First-principles data

ordered GaTe₀.₅Se₀.₅ in P-3m1, trigonal, 2D form, number of layers: 2
functional: PBE+D3(BJ)
cleaving energy: 0.31 J/m2

PbF₄ (lead tetrafluoride) in I4/mmm, tetragonal, 2D form, layer number N = 1
functional: PBE+D3(BJ)
cleaving energy: 0.25 J/m2

Hf₃SSe₅ in Cm, monoclinic, 2D form, number of layers: 3
functional: r2SCAN+D3(BJ)
cleaving energy: 0.36 J/m2

NbSeTe in P6₃mc, hexagonal, 2D form, layer number N = 1
functional: PBE+D3(BJ)
cleaving energy: 0.61 J/m2

1T-tin diselenide in P-3m1, trigonal, 2D form, number of layers: 5
functional: PET-MAD-S 1.6+D3(BJ) (machine-learned potential)
cleaving energy: 0.32 J/m2

SSeSn in P3m1, trigonal, 2D form, number of layers: 3
functional: DFT-LDA
cleaving energy: 0.19 J/m2

InS (indium monosulfide) in P6₃/mmc, hexagonal, 2D form, layer number N = 1
functional: PET-OMat-S+D3(BJ) (machine-learned potential)
cleaving energy: 0.31 J/m2

ordered W₀.₅Mo₀.₅Te₂ in Cm, monoclinic, 2D form, number of layers: 3
functional: PET-OMat-S+D3(BJ) (machine-learned potential)
cleaving energy: 0.59 J/m2

SSeW in R3m, rhombohedral, 2D form, number of layers: 2
functional: PBE+D3(BJ)
cleaving energy: 0.63 J/m2

ordered W₀.₅Mo₀.₅O₂ in Cm, monoclinic, 2D form, layer number N = 1
functional: PBE+D3(BJ)
cleaving energy: 0.46 J/m2

CdI2-type hafnium disulfide, 2D form, number of layers: 2
functional: PBE+D3(BJ)
cleaving energy: 0.41 J/m2

ordered HfS₀.₅Se₁.₅ in Pm, monoclinic, 2D form, number of layers: 2
functional: MACE-MPA-0+D3(BJ) (machine-learned potential)
cleaving energy: 0.47 J/m2

MoTe4Br in P-1, sheet, 1 layer
functional: PBE+D3(BJ)
cleaving energy: 0.41 J/m2

HfS₄Sn in C2/m, monoclinic, 2D form, number of layers: 2
functional: PBE+D3(BJ)
cleaving energy: 0.36 J/m2

C (carbon) in R-3m, rhombohedral, 2D form, layer number N = 1
functional: DFT-LDA
cleaving energy: 0.24 J/m2

CuO₂Sn in Cm, monoclinic, 2D form, number of layers: 2
functional: rev-vdW-DF2
cleaving energy: 0.39 J/m2

β-InSe in P63/mmc, sheet, 1 layer
functional: DFT-LDA
cleaving energy: 0.16 J/m2

MoS₅SeW₂ in Cm, monoclinic, 2D form, number of layers: 2
functional: r2SCAN+D3(BJ)
cleaving energy: 0.47 J/m2

BiSbSe₃ in R3m, rhombohedral, 2D form, number of layers: 2
functional: r²SCAN
remark: doubtful: it includes the strain energy of another functional's geometry
cleaving energy: 0.00 J/m2

Mo₃SSe₇W in Cm, monoclinic, 2D form, layer number N = 1
functional: r2SCAN+D3(BJ)
cleaving energy: 0.44 J/m2

HfSSe in C2/m, sheet, 2 layers
functional: PBE+D3(BJ)
cleaving energy: 0.42 J/m2

SnPtS4 in C2/m, sheet, 2 layers
functional: PET-MAD-S 1.6+D3(BJ) (machine-learned potential)
cleaving energy: 0.40 J/m2

ordered W₀.₅Mo₀.₅S₂ in Pmmn, orthorhombic, 2D form, number of layers: 2
functional: SevenNet-l3i5+D3(BJ) (machine-learned potential)
cleaving energy: 0.56 J/m2

1T-tin disulfide, 2D form, number of layers: 5
functional: PBE+D3(BJ)
cleaving energy: 0.34 J/m2

Bi4Sb2Te9 in Cm, sheet, 2 layers
functional: PBE+D3(BJ)
cleaving energy: 0.45 J/m2

Hf₂S₈SnTi in Cm, monoclinic, 2D form, layer number N = 1
functional: PET-MAD-S 1.6+D3(BJ) (machine-learned potential)
cleaving energy: 0.35 J/m2

3R-molybdenum disulphide in R3m, rhombohedral, 2D form, number of layers: 2
functional: PET-OMAD-S+D3(BJ) (machine-learned potential)
cleaving energy: 0.91 J/m2

GeS₂Se₂Sn in P2/m, monoclinic, 2D form, number of layers: 2
functional: PBE+D3(BJ)
cleaving energy: 0.37 J/m2

GaLaTe₃ in P3m1, trigonal, 2D form, layer number N = 1
functional: vdW-DF2
cleaving energy: 0.30 J/m2

SbAsO4 in P21/m, sheet, 1 layer
functional: r2SCAN+D3(BJ)
cleaving energy: 0.46 J/m2

NiSb₂Te₄ in R-3m, rhombohedral, 2D form, layer number N = 1
functional: vdW-DF-C09
cleaving energy: 0.56 J/m2

1T-TaSe2 in P-3m1, sheet, 1 layer
functional: optB88-vdW
cleaving energy: 0.43 J/m2